## Fe8 In1 (space group C2/m)
r2SCAN results
average volume per atom: 12.8 Å^3/atom

## Nb1 Se3 Ta2 (space group R32)
rVV10 results
average volume per atom: 18.6 Å^3/atom